Zr2SiGe in Pmn21, (010) surface, 7.0 Å film by GGA-PBEsol => E_vac − E_F 2.80 eV
Hf (hafnium) in Fm-3m, neutral H interstitial, 27-atom supercell, elemental reference states by DFT-LDA (remark: doubtful: it includes the strain energy of another functional's geometry) => formation energy E_f -1.02 eV
ordered PtGe0.5Si0.5 in Pmn21 by PET-OMat-S (machine-learned potential) (remark: without LO-TO splitting) => highest-frequency Γ mode without LO–TO splitting 384 cm^-1
NbSbF in R3m by GGA-PBEsol => lattice constant a 3.044 angstrom, unit-cell edge length c 22.30 angstrom, theoretical density 6.506 g/cm3, mean nearest-neighbour distance 2.467 angstrom, shortest interatomic distance 2.235 angstrom